DFT results

Zn replacing Hf near the interface of an amorphous HfO2 layer on amorphous InGaZnO4, 1.3 Å into the amorphous HfO2 from interface 2, at a site bonded to 6 O, Fermi level at the VBM of amorphous InGaZnO4, against hcp Zn and hcp Hf / HISS (remark: one site in one model; includes a wider rearrangement of the stack; a hybrid's energy for a metal is a doubtful reference; not checked against measurements) / E^f (q = +2): 4.97 eV / E^f (q = +1): 7.32 eV / E^f (q = 0): 9.29 eV